Computed values

compound, space group, system, measured, functional, result
Ge2Si, #119, -2% biaxial strain in the (110) plane, -, DFT (r2SCAN), a-axis lattice constant 3.943 angstrom; c-axis length 16.38 angstrom; density ρ 4.524 g/cc; average nearest-neighbor distance 2.391 angstrom; shortest Ge–neighbor distance in the first coordination shell 2.384 angstrom; first-shell Ge bond distance (max.) 2.421 angstrom
Ga3AlO6, Cm, at 9 GPa, -, DFT-PBEsol, a-axis lattice constant 11.87 angstrom; b-axis lattice constant 2.964 angstrom; c-axis length 5.717 angstrom; density ρ 5.654 g/cc; average nearest-neighbor distance 1.833 angstrom; shortest Ga–neighbor distance in the first coordination shell 1.812 angstrom
TaWMo2Si8, #119, +1% biaxial strain in the (001) plane, -, DFT-PBE, a-axis lattice constant 4.622 angstrom; c-axis length 15.86 angstrom; density ρ 7.657 g/cc; average nearest-neighbor distance 2.633 angstrom; shortest Mo–neighbor distance in the first coordination shell 2.638 angstrom; first-shell Mo bond distance (max.) 2.665 angstrom
Ti3VAl2C2, P3m1, -, -, DFT (r2SCAN), a-axis lattice constant 3.008 angstrom; c-axis length 13.58 angstrom; density ρ 4.251 g/cc; average nearest-neighbor distance 2.261 angstrom; shortest Al–neighbor distance in the first coordination shell 2.753 angstrom; first-shell Al bond distance (max.) 3.008 angstrom
Co3NiSi8, #65, -0.5% biaxial strain in the (001) plane, -, DFT (LDA), a-axis lattice constant 7.463 angstrom; b-axis lattice constant 10.54 angstrom; c-axis length 3.755 angstrom; density ρ 5.175 g/cc; average nearest-neighbor distance 2.277 angstrom; shortest Co–neighbor distance in the first coordination shell 2.271 angstrom
SnSi3CGe3, #8, +3% biaxial strain in the (001) plane, -, DFT-PBEsol, a-axis lattice constant 12.93 angstrom; b-axis lattice constant 3.956 angstrom; c-axis length 6.521 angstrom; density ρ 4.391 g/cc; average nearest-neighbor distance 2.210 angstrom; shortest Si–neighbor distance in the first coordination shell 1.917 angstrom
Na4PNCl2, P3m1, -, -, DFT-PBE, a-axis lattice constant 4.068 angstrom; c-axis length 11.97 angstrom; density ρ 2.011 g/cc; average nearest-neighbor distance 2.491 angstrom
Fe6Co5Ni, Pmmm, -, -, DFT-PBEsol, a-axis lattice constant 2.798 angstrom; b-axis lattice constant 5.610 angstrom; c-axis length 8.397 angstrom; density ρ 8.674 g/cc; average nearest-neighbor distance 2.421 angstrom
WMoO6, P4/mmm, -, -, DFT (r2SCAN), a-axis lattice constant 3.801 angstrom; c-axis length 7.602 angstrom; density ρ 5.682 g/cc; average nearest-neighbor distance 1.899 angstrom; shortest Mo–neighbor distance in the first coordination shell 1.896 angstrom; first-shell Mo bond distance (max.) 1.900 angstrom
HfTiO4, #7, -0.8% biaxial strain in the (001) plane, unstrained HfTiO4 (Pbcn): density 7.21 g/cm³, DFT-PBEsol, a-axis lattice constant 4.893 angstrom; b-axis lattice constant 4.906 angstrom; c-axis length 5.349 angstrom; density ρ 7.553 g/cc; average nearest-neighbor distance 1.902 angstrom; shortest Hf–neighbor distance in the first coordination shell 2.038 angstrom
TiMoN2, R-3m, -, -, DFT-PBEsol, a-axis lattice constant 2.979 angstrom; c-axis length 14.93 angstrom; density ρ 7.461 g/cc; average nearest-neighbor distance 2.103 angstrom
TaRu2, Fd-3m, -, -, DFT-PBE, a-axis lattice constant 7.202 angstrom; density ρ 13.62 g/cc; average nearest-neighbor distance 2.693 angstrom